First-principles data

LiBeP in P4/nmm, point defect C_P by HSE → (-1/0) thermodynamic transition level above the valence band edge 0.03 eV, (-1/0) thermodynamic transition level below the conduction band edge 1.74 eV